Si_Al near the a-Al2O3/a-SiO2 interface, z = 4.9 Å into a-Al2O3 (z = 0 at interface 2), bonding neighbors: 5 O by TASK (remark: one site in one model; includes a wider rearrangement of the stack; not converged with the cell's size; the same calculation in HSE06 missed its lab check) => transition level above valence band of amorphous Al2O3 (+1/-1) 4.40 eV